{"formula": "P on Si's site near the interface of nitrided SiO2 on the polar faces of 4H-SiC", "case": "3.3 Å inside 4H-SiC at interface 1 with nitrided SiO2 (Si face, (0001))", "xc": "TASK", "remark": "one site in one model; a metastable level in HSE06; the same calculation in HSE06 missed its lab check", "transition level above valence band of 4H-SiC (+1/0) [eV]": 2.85, "transition level above valence band of 4H-SiC (0/-1) [eV]": 2.64}